r2SCAN+rVV10 predicts that rhombohedral YbKSe2 (space group R-3m) has an elastic stiffness constant C11 of 74.3 GPa, an elastic stiffness constant C12 of 21.1 GPa, an elastic stiffness constant C13 of 26.1 GPa, an elastic stiffness constant C33 of 62.2 GPa, an elastic stiffness constant C44 of 26.3 GPa and an elastic stiffness constant C14 of 11.7 GPa.

r²SCAN gives Rh2O2F3 (space group C2/c) an elastic stiffness constant C44 of 110 GPa, an elastic stiffness constant C55 of 43.3 GPa, an elastic stiffness constant C66 of 58.7 GPa, an elastic stiffness constant C15 of 22.5 GPa, an elastic stiffness constant C25 of -12.4 GPa and an elastic stiffness constant C35 of -12.0 GPa.

r²SCAN predicts that Ge5Si11 (space group P1) has an elastic stiffness constant C11 of 184 GPa, an elastic stiffness constant C12 of 37.5 GPa, an elastic stiffness constant C13 of 46.1 GPa, an elastic stiffness constant C22 of 191 GPa, an elastic stiffness constant C23 of 39.5 GPa and an elastic stiffness constant C33 of 182 GPa.

r²SCAN predicts that triclinic Au3Ag5S4 (space group P1) has an elastic stiffness constant C44 of 17.0 GPa, an elastic stiffness constant C55 of 13.9 GPa, an elastic stiffness constant C66 of 14.7 GPa, an elastic stiffness constant C14 of 6.1 GPa, an elastic stiffness constant C15 of -3.0 GPa and an elastic stiffness constant C16 of 0.2 GPa.

r2SCAN+U predicts that monoclinic Co2BaSi2O7 (space group C2/c) has an elastic stiffness constant C44 of 55.5 GPa, an elastic stiffness constant C55 of 37.0 GPa, an elastic stiffness constant C66 of 37.4 GPa, an elastic stiffness constant C15 of -1.5 GPa, an elastic stiffness constant C25 of -4.5 GPa and an elastic stiffness constant C35 of 2.0 GPa.

r2SCAN+rVV10 predicts that monoclinic PtLa6Se3S2 (space group C2/m) has an elastic stiffness constant C44 of 62.0 GPa, an elastic stiffness constant C55 of 28.5 GPa, an elastic stiffness constant C66 of 27.8 GPa, an elastic stiffness constant C15 of 13.2 GPa, an elastic stiffness constant C25 of -9.2 GPa and an elastic stiffness constant C35 of -8.3 GPa.

r²SCAN gives CaWN3 (space group C2/m) an elastic stiffness constant C44 of 55.1 GPa, an elastic stiffness constant C55 of 51.0 GPa, an elastic stiffness constant C66 of 24.0 GPa, an elastic stiffness constant C15 of 6.1 GPa, an elastic stiffness constant C25 of -2.6 GPa and an elastic stiffness constant C35 of 12.6 GPa.

r2SCAN+U gives monoclinic TiS2O6 (space group P2_1/c) an elastic stiffness constant C46 of 41.9 GPa.

r²SCAN gives double perovskite BiYSr2O6 an elastic stiffness constant C44 of 72.0 GPa, an elastic stiffness constant C55 of 62.2 GPa, an elastic stiffness constant C66 of 76.3 GPa, an elastic stiffness constant C15 of -0.5 GPa, an elastic stiffness constant C25 of 4.4 GPa and an elastic stiffness constant C35 of -5.7 GPa.

r²SCAN gives orthorhombic RuLu3O7 (space group Amm2) an elastic stiffness constant C44 of 93.2 GPa, an elastic stiffness constant C55 of 79.2 GPa and an elastic stiffness constant C66 of 112 GPa.

r2SCAN+rVV10 gives monoclinic Sr6Se5S (space group C2/m) an elastic stiffness constant C44 of 40.3 GPa, an elastic stiffness constant C55 of 40.3 GPa, an elastic stiffness constant C66 of 31.9 GPa, an elastic stiffness constant C15 of -11.9 GPa, an elastic stiffness constant C25 of 11.9 GPa and an elastic stiffness constant C35 of 0.0 GPa.

r²SCAN predicts that trigonal Rb2SnP2O8 (space group P-3) has an elastic stiffness constant C11 of 87.1 GPa, an elastic stiffness constant C12 of 15.3 GPa, an elastic stiffness constant C13 of 32.6 GPa, an elastic stiffness constant C33 of 91.4 GPa, an elastic stiffness constant C44 of 14.7 GPa and an elastic stiffness constant C14 of 3.4 GPa.

r²SCAN gives monoclinic Sn4Ir2La3 (space group C2/m) an elastic stiffness constant C46 of 4.6 GPa.

r²SCAN predicts that monoclinic InF2 (space group C2/c) has an elastic stiffness constant C46 of -2.3 GPa.

r²SCAN predicts that rhombohedral Ga2BiCaO6 (space group R3) has an elastic stiffness constant C15 of -7.2 GPa.

r²SCAN predicts that Sc5Si2Se2 (space group Cmce) has an elastic stiffness constant C11 of 168 GPa, an elastic stiffness constant C12 of 48.7 GPa, an elastic stiffness constant C13 of 51.8 GPa, an elastic stiffness constant C22 of 181 GPa, an elastic stiffness constant C23 of 26.3 GPa and an elastic stiffness constant C33 of 183 GPa.